α-cristobalite SiO₂(101) slab terminated with chlorine at 4.9 atoms/nm², inhibitor layer of aniline (bound by aniline + Cl* → C6H6N* + HCl), 1.63 nm² surface unit cell by ωB97M-V//r2SCAN+rVV10 (remark: r2SCAN+rVV10 missed its lab check on layers' densities and losses; this layer may not form) => saturation coverage, until sites run out or further molecules gain over 0.5 eV less than the first 4.9 molecules per nm²